First-principles data

| formula | symmetry | functional | remark | mixing energy relative to Cd₂MgS₃ and Cd₂ZnS₃ in the Cc structure [meV per atom] |
|---|---|---|---|---|
| Cd₄MgZnS₆ | P1 | r2SCANh | doubtful: it includes the strain energy of another functional's geometry | 1.557 |